Calculated properties

[rev-vdW-DF2] reaction Ir(MeCp)(cod)* → Ir(cod)* + (MeCp)* on Ir(111), cod: 1,5-cyclooctadiene (remark: this method missed its lab check; the saddle is mainly another motion than the bond's breaking): activation barrier from the adsorbed reactant = 0.92 eV, energy of the transition state relative to the gas-phase reactant = -0.38 eV
[r²SCAN + T-matrix and Boltzmann transport] boron nitride (BN) (F-43m), Cu_i, [defect] = 1×10²⁰ cm⁻³, q = -1, ignoring scattering from mobile carriers (remark: this method missed its lab check on dopants that give free carriers; the defect's scattering is probably a little low): mean phonon-defect scattering rate from the force-constant change alone (3 THz) = 0.44 ns⁻¹, mean phonon-defect scattering rate from the force-constant change alone (4 THz) = 1.5 ns⁻¹, mean phonon-defect scattering rate from the force-constant change alone (6 THz) = 11 ns⁻¹, mean phonon-defect scattering rate from the force-constant change alone (8 THz) = 69 ns⁻¹, mean phonon-defect scattering rate from the force-constant change alone (12 THz) = 210 ns⁻¹, mean phonon-defect scattering rate from the force-constant change alone (16 THz) = 190 ns⁻¹
[HSE06 on r²SCAN+rVV10 geometries] wurtzite MgO with 8 Be for Mg in 16 formula units, lowest arrangement found, stress-free, space group Pca21 (remark: not checked against measurements; the wurtzite cell's phonons weren't tested): computed band gap = 6.27 eV
[DD-PBE0 on HSE06 geometries] silicon (Si), V_Si-Al_Si associate, charge -1, spin 1, about D3d symmetry, nucleus: Si with 4 Si at 2.34 to 2.36 Å, 2.35 Å from the atom with the most spin, mean of 12 alike (remark: the ground state is unsure): net spin on the atom (in its Voronoi cell) = 0.021 electrons
[r²SCAN+rVV10] bare (110) face of tungsten, trichloro(cyclopentadienyl)hafnium adsorbed on a full inhibitor layer of butanethiol (bound by BuSH → C4H9* + S* + ½ H2; 2.7 per nm²), less one molecule per cell,, 1.48 nm² periodic slab model: shortest distance from the molecule's Cl to the surface's W = 2.55 Å, shortest distance from the molecule's Hf to the surface's W = 2.90 Å, height of the precursor's Hf above the undisturbed layer's top heavy atom = -1.8 Å, net Bader charge of the adsorbed molecule = -0.61 e
[rev-vdW-DF2] CH2CH2OH adsorbed on Rh(111): net Bader charge on the adsorbate = -0.09 e, work function change on adsorption (one adsorbate per 1.01 nm²) = -0.81 eV, highest harmonic wavenumber of the adsorbate = 3581 cm-1
[PBEsol ΔSCF on r²SCAN+rVV10 geometries] NiAl(110) (clean surface), I atom (bonded to Ti, and to Ni of the surface; one of 2 alike) of intact adsorbed TiI4, coverage 1.08 × 10¹⁴ cm⁻² (remark: not checked against measurements; at best metastable, as a reacted form is lower): core-level I 3d5/2 binding-energy shift (relative to I bonded to Ti in gaseous titanium tetraiodide, after adding the adsorbate-free surface's work function) = -1.66 eV
[r²SCAN-D4//ωB97X-D3(BJ)] gas-phase dissociation SiCl(OMe)2 → SiCl(OMe) + OCH3 (remark: not checked against measurements): bond dissociation energy at 0 K = 2.94 eV
[HSE06//r²SCAN+rVV10] initially clean InP(110) after adsorption of 16.3 Cl atoms per nm², reaction HCl(g) → Cl(surface) + 1/2 H2(g), in-plane supercell area: 1.47 nm2 (remark: r2SCAN+rVV10 missed its lab check on metals; a rebuilt layer, which a real surface needn't reach): mean reaction energy (from zero up to this coverage) = -0.36 eV
[B2GP-PLYP-D3(BJ)//ωB97X-D3(BJ)] gaseous Ru(O)H⁺, triplet, cation of: hydridooxoruthenium (remark: a ground state's spin is unsure): electronic energy of the quintet relative to the triplet = 0.38 eV
[transition-state theory on ωB97M-V//r²SCAN+rVV10] amorphous SiO2 with 4.1 OH per nm², reaction C6H15OSi* + H* → C6H16OSi at a full inhibitor layer of (tert-butyl)(dimethylamino)dimethylsilane (bound by SiMe2(tBu)(NMe2) + H* → SiC6H15* + C2H7N; 2.1 per nm²), 1.45 nm² cell (remark: r2SCAN+rVV10 missed its lab check on layers' densities and losses; one patch of a glass that a learned potential made; the adsorbed product is no minimum; the loss may only thin the layer; the products lie above the transition state; the slab has a lower form): log10 of the net rate per site in s⁻¹, ignoring competing reactions (150 °C) = -9.1, log10 of the net rate per site in s⁻¹, ignoring competing reactions (250 °C) = -3.5, log10 of the net rate per site in s⁻¹, ignoring competing reactions (350 °C) = 0.2, log10 of the net rate per site in s⁻¹, ignoring competing reactions (450 °C) = 2.8
[r²SCAN-D4//ωB97X-D3(BJ)] the gas-phase ion-pair formation e⁻ + [AlBr3]2 → AlBr3⁺ + AlBr3⁻ + e⁻ (remark: not checked against measurements): thermochemical threshold energy at 0 K = 9.78 eV
[RPBE//rev-vdW-DF2] O2(a) → 2 O(a) over Pt(111) (remark: not checked against measurements): reaction energy (each species adsorbed separately) = -1.62 eV
[rev-vdW-DF2//r²SCAN+rVV10] native oxide of tungsten, modeled as amorphous WO3 with 4.1 OH per nm², reaction [C5H13O2Si]* + Ru(tmm)(CO)3 → [C5H13O2Si]Ru(tmm)(CO)2* + CO (Ru(tmm)(CO)3 = tricarbonyl(trimethylenemethane)ruthenium) at a full inhibitor layer of trimethoxy(propyl)silane (bound by Si(nPr)(OMe)3 + H* → SiC5H13O2* + CH4O; 2.0 per nm²), less one molecule per cell,, 1.46 nm² periodic slab model (remark: not checked against measurements; one patch of a glass that a learned potential made): reaction energy (from the separated reactants to the adsorbed products) = 0.86 eV, reaction energy (from the separated reactants to the separated products) = 1.07 eV
[RPBE on r²SCAN+rVV10 geometries] MFM capacitor at V = 0 (film: Pca21 Hf0.5Zr0.5O2 (001), both electrodes: W (110)), 8-cation-layer monodomain film, cation-ordered, sharp interfaces, bcc W electrodes strained to the film lattice, 1/6 excess O per terminal cation at the top interface, P referenced to cubic fluorite and directed toward the top electrode (remark: the same calculation in HSE06 missed its lab check): electron barrier (interface that the polarization points away from) = 1.43 eV, electron barrier (interface that the polarization points toward) = 1.67 eV, hole barrier (interface that the polarization points away from) = 2.73 eV, hole barrier (interface that the polarization points toward) = 2.49 eV
[r²SCAN+rVV10] pseudomorphic Pt on Mg(0001), 3 monolayers: work function = 5.22 eV, shortest distance from the first layer to substrate Mg = 2.67 Å, magnitude of the top layer's Hirshfeld spin moment per atom = 0.00 μB, top layer's d-band centre relative to the Fermi level = -2.03 eV
[PBEsol on rescaled r²SCAN geometries] tungsten carbide (WC) (P-6m2), unsupported nanowire of diameter 1.19 nm with its axis along [10-10], made, W27C27 per period, 54 atoms in total (remark: not checked against measurements): excess energy over the bulk crystal (0 K) = 1.011 eV/atom, excess energy per nominal surface area (0 K) = 4.66 J/m²
[scalar-relativistic r²SCAN] an isolated pair of neutral Mg and Fe atoms, lowest electronic state found, relative to the separate atoms (remark: not checked against measurements): interaction energy (1 Å apart) = 56.37 eV, interaction energy (1.1 Å apart) = 35.39 eV, interaction energy (1.2 Å apart) = 22.78 eV, interaction energy (1.3 Å apart) = 15.04 eV, interaction energy (1.4 Å apart) = 10.18 eV, interaction energy (1.5 Å apart) = 7.043 eV
[r²SCAN (VASP)] indium antimonide (InSb) (F-43m), Ge_Sb at the (111) intrinsic stacking fault, charge state -1 (remark: not checked against measurements; uncertain by about 0.005 eV from the potential step across the fault): segregation energy (on the site nearest the fault plane, negative if bound, from the side of the polar fault on which the guest's energy is lower) = 0.040 eV, segregation energy (on the lowest site near the fault, negative if bound, from the side of the polar fault on which the guest's energy is lower) = 0.012 eV
[detailed balance with unit sticking on optB88-vdW//rev-vdW-DF2] HCl adsorbed on Al-terminated Al3Ti(110) (remark: the same calculation in rev-vdW-DF2 missed its lab check on binding energies): log10 of the desorption rate constant in s⁻¹ (200 °C) = 11.0, log10 of the desorption rate constant in s⁻¹ (300 °C) = 11.4, log10 of the desorption rate constant in s⁻¹ (400 °C) = 11.7
[rev-vdW-DF2] an adlayer of atomic C on Al-terminated θ-CuAl2(001), 1.46 nm² cell (remark: the surface itself rearranges): work function (8.2 per nm²) = 4.10 eV, mean Bader charge per adsorbate (8.2 per nm²) = -2.66 e, work function (10.9 per nm²) = 4.33 eV, mean Bader charge per adsorbate (10.9 per nm²) = -2.53 e
[r²SCAN molecular dynamics] initially bare TiN(100), then modified (N replaced by 2 O: 5.6 per nm²), recoil ejection of O from the surface, single trajectory, O bonded to 2 Ti atoms of the slab and 0.02 Å lower than the highest atom, given 11.93 eV of kinetic energy along the outward normal, 0.71 nm² supercell, T = 0 K: rise of the O (at 4.6 fs) = 0.54 Å, rise of the O (at 9.68 fs) = 1.07 Å, rise of the O (at 14.42 fs) = 1.51 Å, rise of the O (at 20.62 fs) = 2.03 Å, rise of the O (at 27.34 fs) = 2.53 Å, rise of the O (at 34.65 fs) = 3.01 Å
[HSE06 on r²SCAN geometries] a-In-Zn-O (cation ratio In:Zn = 1:1), In atom (bonded to 5 O; 2.36 Å from the defect) at an O vacancy (charge 0; the missing O was bonded to 4 In; nearest metals In at 1.9 Å, In at 2.1 Å, In at 2.2 Å, In at 2.4 Å and Zn at 3.5 Å) (remark: such values missed their lab check, which had only other elements; a learned potential made the glass; it may ionize in a larger cell): quadrupole coupling C_Q of ¹¹⁵In = 166 MHz
[RPBE at r²SCAN's lattice] m-hafnium oxide, W_Hf-Si_Hf associate, charge +2, C1 symmetry, local vibrational mode: the 2nd highest of 2, mainly a stretch of O-Si (remark: its lab check passed, but had no case like this): harmonic wavenumber = 844 cm-1
[ωB97M-V/SMD//B3LYP-D4] third intermediate in the aqueous cleavage of the Si-Sn bond of Si(OH)3-SnH3 (a cluster model of SiGeSn) by water, 3 further explicit waters, in pure water, associative path; at this point: with the bond broken and a new group on the center: intrinsic atomic orbital charge on the central Si = 1.90 e, intrinsic atomic orbital charge on the leaving Sn = -0.07 e
[hybrid DFT (HSE06)] C_Se in free-standing puckered monolayer SnSe (remark: depends on the cell's size; one charge is never the lowest in HSE06 (negative U); such values missed their lab check): transition level above valence band (+1/0) = -0.11 eV, transition level below conduction band (+1/0) = 1.71 eV, transition level relative to the vacuum level (+1/0) = -4.89 eV
[a collision-limit estimate on CCSD(T)//PBE0-D3(BJ)] gas-phase reaction Ni(CO)3(PEt3) → Ni(CO)3 + PEt3 (remark: not checked against measurements; the program warned about an electronic state): log10 of an upper bound on the high-pressure rate constant in s⁻¹ (200 °C) = 1.4, log10 of an upper bound on the high-pressure rate constant in s⁻¹ (300 °C) = 4.6, log10 of an upper bound on the high-pressure rate constant in s⁻¹ (400 °C) = 6.8
[transition-state theory on r²SCAN+rVV10] amorphous TiO2 with 4.1 OH per nm², reaction O-H* + Hf(NMe2)4 → O-Hf(NMe2)3* + HNMe2 (Hf(NMe2)4 = tetrakis(dimethylamido)hafnium) at a full inhibitor layer of acetic acid (bound by AcOH + OH* → C2H3O2* + H2O; 4.1 per nm²), less one molecule per cell,, 1.46 nm² cell, gas at 10 Pa (remark: not checked against measurements; from a constrained structure, not a true saddle; one patch of a glass that a learned potential made; with estimated vibrations): log10 of the reverse rate constant in s⁻¹ (250 °C) = 3.1, log10 of the reaction probability per collision (250 °C) = 0.0
[scalar-relativistic LDA] Sr–Tl pair (neutral atoms, isolated), pair energy minus the sum of the isolated-atom energies, lowest state found (remark: not checked against measurements): interaction energy (0.8 Å apart) = 697.1 eV, interaction energy (0.9 Å apart) = 429.3 eV, interaction energy (1 Å apart) = 271.0 eV
[rev-vdW-DF2] interstitial carbon just below the niobium (110) surface, 1.6 C atoms/nm², lowest-energy site within 2.15 Å below the surface (remark: this method missed its lab check on pure metals): absorption energy (C taken from gaseous CH4 minus 2 H2, negative if exothermic) = 0.24 eV, energy relative to C on the surface = -0.09 eV
[HSE06 ΔSCF on r²SCAN geometries] reduced-density amorphous InGaZnO4 (ρ = 4.75 g cm⁻³), O atom (of a hydroxyl; neighbours Zn at 2.02 Å (which has 4 O), Zn at 2.16 Å (5 O), In at 2.31 Å (3 O); H at 0.966 Å; 0.97 Å from the defect) at interstitial H (charge -1; as a hydroxyl; nearest metals Zn at 2.6 Å, Zn at 2.6 Å, In at 2.7 Å, Ga at 2.8 Å and Ga at 3.1 Å) (remark: a learned potential made the glass; metals trap two of the electrons, and in HSE06 such forms are almost never as stable as charge +1; without the cell's charged background, about 0.2 eV higher per unit of positive charge): core-level O 1s binding-energy shift (relative to its element's mean in the defect-free film) = 1.09 eV
[ωB97M-V/SMD//B3LYP-D4] breaking of the silicon–silicon bond in SiH2(OH)-Si(SiH3)(GeH3)2 (a molecular model of SiGe) by the F⁻ ion in water, 3 additional explicit water molecules, 1 M etchant, associative mechanism (remark: this method missed its lab check): electronic energy of the reactant complex relative to the separated reactants = -48.9 kJ/mol, electronic energy of the first transition state relative to the separated reactants (Si-F forms) = -34.6 kJ/mol, electronic energy of the first intermediate relative to the separated reactants (adduct) = -53.3 kJ/mol, electronic energy of the second transition state relative to the separated reactants (Si-Si breaks) = -15.3 kJ/mol, electronic energy of the second intermediate relative to the separated reactants (with the bond broken and a new group on the center) = -62.1 kJ/mol, electronic energy of the third transition state relative to the separated reactants (H transfer) = -32.5 kJ/mol